At the r²SCAN level, Ti at the fcc Al Σ13 (510)[001] symmetric tilt boundary (solute coverage of one atom per 1.22 nm²) (remark: this method missed its lab check; may depend on the cell's size) shows a lowest segregation energy, referenced to a substitutional site in bulk Al (negative values favour segregation) of -0.16 eV.